DFT results

formula & system & theory & remark & ²⁹Si a$_{iso}$ [MHz] & ²⁹Si anisotropic hyperfine parameter b (with A∥ = a + 2b) [MHz] \\
\hline
3C-silicon carbide & aluminum-boron pair (Al$_{\mathrm{Si}}$–B$_{\mathrm{Si}}$), 3C polytype, charge -1, spin 1/2, about Cs symmetry, nucleus: Si with 4 C at 1.88 to 1.90 Å, 1.89 Å from the atom with the most spin, mean of 2 alike & HSE & the isotropic part lacks core polarization & 21.7 & -0.75 \\